crystal & system & method & remark & area-normalised count of contacts from film oxygen to electrode tungsten [per nm²] & shortest O(film)–W(electrode) distance [Å] & average length of interfacial contacts between O atoms of the film and W atoms of the electrode [Å] & area-normalised count of contacts from film hafnium to electrode tungsten [per nm²] & shortest Hf(film)–W(electrode) distance [Å] & average length of interfacial contacts between Hf atoms of the film and W atoms of the electrode [Å] \\
\hline
a shorted capacitor of polar (Pca21) HfO2 (001) between W(110) electrodes & 8 cation planes thick, bcc W strained to fit the film, abrupt single-domain model, polarization counted from cubic fluorite, with 1/2 O removed for each outermost cation at its top interface, polarized away from the top interface, at the interface that the polarization points toward & r²SCAN+rVV10 & not checked against measurements & 8.9 & 2.02 & 2.11 & 30.6 & 2.81 & 3.27 \\